DFT results

| Compound | Symmetry | Theory | Electronic density of states at the Fermi level N(EF) [per eV per atom] |
|---|---|---|---|
| tetragonal Fe₂MnGa | #139 | r2SCAN | 0.84 |